Calculated properties

Crystal & Space group & Method & Remark & Enthalpy of mixing ΔH$_{mix}$ from the Fmm2 end members AuIn$_{2}$Sn$_{2}$ and AuIn$_{2}$Ag$_{2}$ [meV/atom] \\
\hline
AuIn2AgSn & Amm2 & DFT (LDA) & doubtful: it includes the strain energy of another functional's geometry & 33.98 \\